Simulation summary

* NbW4CrN6 in P-6m2, neutral Cr-on-W antisite (site 2 of 2), 48-atom cell, from the pure elements: DFT (r2SCAN) (remark: not the ground state; doubtful: it includes the strain energy of another functional's geometry) formation energy -1.32 eV
* LaAu9Zn3 in P-1, neutral missing gold atom (12-fold site), pure-element reservoirs, 26-atom supercell: DFT (r2SCAN) formation energy 0.59 eV
* Rb2CdPb in Cmcm, neutral missing lead atom, pure-element reservoirs, 32-atom supercell: r2SCAN+rVV10 (remark: doubtful: it includes the strain energy of another functional's geometry) formation energy 1.76 eV
* potassium hexahydridosilicate in Fm-3m, neutral missing silicon atom, pure-element reservoirs, 36-atom supercell: DFT-PBEsol formation energy 1.74 eV
* In2Ga5P6As in P1, neutral P vacancy (site 1 of 6), 42-atom cell, from the pure elements: PBEsol+D3(BJ) (remark: doubtful: it includes the strain energy of another functional's geometry) formation energy 2.72 eV
* La3IrIn3Sn2 in P31m, neutral missing indium atom, pure-element reservoirs, 27-atom supercell: hybrid DFT (HSE06) (remark: doubtful: it includes the strain energy of another functional's geometry) formation energy 1.67 eV
* CaIn2Bi in P4/mmm, neutral indium-on-bismuth antisite, pure-element reservoirs, 32-atom supercell: vdW-DF3-opt2 (remark: doubtful: it includes the strain energy of another functional's geometry) formation energy 0.42 eV
* La2Rh4InSn3 in P-4m2, neutral indium-on-tin antisite (4-fold site), pure-element reservoirs, 30-atom supercell: rev-vdW-DF2 (remark: doubtful: it includes the strain energy of another functional's geometry) formation energy 0.15 eV
* Ta2Nb4As3P3 in C2, neutral phosphorus-on-arsenic antisite (next to 4 Nb and 2 Ta), pure-element reservoirs, 36-atom supercell: DFT (r2SCAN) formation energy -0.64 eV
* LiSrCrF6 in P312, neutral F vacancy, 27-atom cell, from the pure elements: DFT-PBEsol formation energy 5.12 eV
* Bi4Sb2SeTe8, neutral selenium-on-antimony antisite in a sheet, pure-element reservoirs, 30-atom supercell: r2SCAN+D3(BJ)-ATM (remark: doubtful: it includes the strain energy of another functional's geometry) formation energy 1.23 eV
* BaAu2O2 in I41/amd, neutral Au vacancy, 30-atom cell, from the pure elements: r2SCAN+SOC formation energy 0.62 eV